First-principles data

## otherwise unpassivated InP(110) surface, reaction SiH3* → SiH2* + H* (decomposition of an adsorbed fragment; the group's H moves to a surface P atom that is three or more bonds from its site, and its Si atom bonds to a surface In atom that is two bonds from its site) at two bonded surface atoms (In-SiH3 and P-H), periodic surface cell, 1.47 nm²
r²SCAN+rVV10 results
new H-P bond length in the product: 1.41 Å
new Si-In bond length in the product: 2.67 Å